| compound | case | functional | local p-channel spin population (PAW-sphere projection) [electrons] |
|---|---|---|---|
| theta-aluminum(III) oxide | Hf-vacancy pair (Hf_Al–V_Al), charge -1, spin 1/2, on the Al site with 4 O at a mean 1.77 Å and the Al site with 6 O at a mean 1.93 Å, about Cs symmetry, nucleus: O with 4 Al at 1.80 to 2.07 Å, 2.62 Å from the atom with the most spin, mean of 2 alike | HSE06 hybrid DFT | 0.027 |